Within r2SCAN, Sr₃CuZn₂ in Pnma, orthorhombic is found to have an energy of formation of -0.14 eV per atom. CsRa₂Cr₂F₁₁ in I4/mmm, tetragonal was studied in HSE06, where its theoretical least direct gap equals 5.91 eV and its theoretical band gap with spin-orbit coupling equals 5.86 eV. Within r2SCAN+rVV10, KPbBr₃ in R3c, rhombohedral is found to have a hole mass (in the ab plane) of 0.46 m_e and a hole mass (along c) of 0.52 m_e. Within r2SCAN, Ti₂Ta₃Nb in P2₁/m, monoclinic is found to have a sizes of spin moments (with spin-orbit coupling, Ta) of 0.13 μB. Sr2MnZrO6 in Fm-3m was studied in r2SCAN+U, where its mean Bader charge (Sr) equals 1.63 e, its mean Bader charge (Mn) equals 2.05 e, its mean Bader charge (Zr) equals 2.60 e and its mean Bader charge (O) equals -1.32 e. Within r2SCAN, Ca₂MgPt₃Zn₄ in P4̄m2, tetragonal is found to have an absorption of a small sphere in water (400 to 700 nm) of 24 μm²/μm³ and an absorption of a small sphere in water (700 to 1350 nm) of 4.7 μm²/μm³. Within r2SCAN+U, NiPt₂O₆ in P3̄1m, trigonal is found to have a sizes of spin moments (with spin-orbit coupling, Ni) of 1.73 μB, a sizes of spin moments (with spin-orbit coupling, Pt) of 0.23 μB, a sizes of spin moments (with spin-orbit coupling, O) of 0.23 μB and a net spin moment (with spin-orbit coupling) of 3.82 μB per formula unit. NiFeF₄ in Pnc2, orthorhombic was studied in r2SCAN+U, where its electron mass (along a) equals 8.5 m_e, its electron mass (along c) equals 9.4 m_e and its electron mass (along b) equals 11 m_e. Y₂ZrIn in P4/mmm, tetragonal was studied in r2SCAN, where its volume equals 27.6 Å³ per atom. Within r2SCAN, Ni₃SnSe₄ in C2, monoclinic is found to have a density of 5.94 g/cm³. Within HSE06, RbTl₂CaCl₅ in Immm, orthorhombic is found to have a theoretical least direct gap of 4.96 eV, a theoretical band gap with spin-orbit coupling of 4.65 eV and a theoretical least direct gap with spin-orbit coupling of 4.65 eV. BaTiTe₃ in P6₃/mmc, hexagonal was studied in r2SCAN+rVV10, where its nearest neighbours (Ti–Te) equals 2.77 Å and its nearest neighbours (Ba–Te) equals 3.81 Å. Within r2SCAN+rVV10, Ce₂USe₄ in I4̄2d, tetragonal is found to have a states at Fermi level with spin-orbit coupling of 0.62 per eV per atom. Within r2SCAN, Cr₃CoRh₄ in I4/mmm, tetragonal is found to have a states at the Fermi level per eV per atom of its element (Cr 3d) of 0.79, a states at the Fermi level per eV per atom of its element (Co 3d) of 0.69 and a states at the Fermi level per eV per atom of its element (Rh 4d) of 0.66. C₇H₅Cl₂O₂Re in P2₁/m, monoclinic was studied in r2SCAN+rVV10 shifted to the HSE06 gap, where its onset of direct absorption at 1 per μm equals 3.14 eV, its theoretical onset above band gap equals 0.29 eV, its onset of direct absorption at 10 per μm equals 4.27 eV, its direct absorption at 589 nm equals 0.00 per μm and its efficiency of an ideal solar cell 0.5 μm thick by direct absorption equals 2.2 %. Within r2SCAN, CaAgGa in P-6m2 is found to have a colour CIELAB (L*) of 81, a colour CIELAB (a*) of -2, a colour CIELAB (b*) of -8 and a colour CIELAB (C*) of 8. Within r2SCAN+rVV10, LaBr₂Cl in P2₁/m, monoclinic is found to have a mean electron mass of 39.00 electron masses. Ca₂MnSb₂ in Cmc2₁, orthorhombic was studied in r2SCAN+rVV10, where its mean Bader charge (Ca) equals 1.41 e, its mean Bader charge (Mn) equals 0.59 e and its mean Bader charge (Sb) equals -1.71 e. La₃Ir₇Ga₂ in R3̄m, rhombohedral was studied in r2SCAN, where its permittivity at 633 nm (ε1) equals -7.5 and its permittivity at 633 nm (ε2) equals 30. MoIr3 in P63/mmc was studied in r2SCAN, where its colour CIELAB (L*) equals 82, its colour CIELAB (a*) equals 0.00, its colour CIELAB (b*) equals -2 and its colour CIELAB (C*) equals 2. La3ThN4 in Cmmm was studied in r2SCAN, where its mean Bader basin volume (La) equals 20.2 Å³, its mean Bader basin volume (Th) equals 19.9 Å³ and its mean Bader basin volume (N) equals 16.3 Å³. Within r2SCAN, Sr₂YPdO₆ in Fm3̄m, cubic is found to have a nearest neighbours (Pd–O) of 1.94 Å, a nearest neighbours (Y–O) of 2.16 Å and a nearest neighbours (Sr–O) of 2.91 Å. Within r2SCAN, ZrRhCuAl in F4̄3m, cubic is found to have a plasma frequency of 4.28 eV, a rms Fermi velocity of 4.13 ×10⁵ m/s and a resistivity times mean free path of 11.2 ×10⁻¹⁶ Ω m². Within r2SCAN, TaV₅C₄ in C2/m, monoclinic is found to have a mean interband ε2 from 800 to 2500 nm of 42.